* a-InGaZnO4 (low density, 5.24 g/cc), Ga atom (bonded to 4 O; 2.78 Å from the defect) at an O vacancy holding two H (charge 0; as two H on metals; the missing O was bonded to 2 Ga and 2 Zn; nearest metals Ga at 1.8 Å, Zn at 2.1 Å, Ga at 2.7 Å, Zn at 2.7 Å and Zn at 3.6 Å): DFT (r2SCAN) (remark: such values missed their lab check; a learned potential made the glass; includes a lasting rearrangement of the glass) NQCC C_Q for Ga-71 -17.5 MHz, EFG tensor asymmetry 0.77